Within PBE0-D3(BJ), the gas-phase reaction AsCl3 + HF → AsFCl2 + HCl is found to have a ΔH(298 K) of reaction of 8.2 kJ mol⁻¹ and a reaction entropy at a temperature of 298 K and a pressure of 1 bar of 10 J/(mol K).

Within RPBE//PBE0-D3(BJ), the gas-phase reaction AlH2Br → AlH2 + Br (remark: not checked against measurements) is found to have an enthalpy change for the reaction at 298 K of 397.0 kJ mol⁻¹.

Within ωB97M-V//PBE0-D3(BJ), the gas-phase reaction OCHCHCO → OCCHCO + H (remark: not checked against measurements) is found to have an enthalpy change for the reaction at 298 K of 373.8 kJ mol⁻¹.

the gas-phase reaction WOI3 → WI3 + O was studied in ωB97M-V//PBE0-D3(BJ) (remark: not checked against measurements), where its enthalpy change for the reaction at 298 K equals 660.7 kJ mol⁻¹.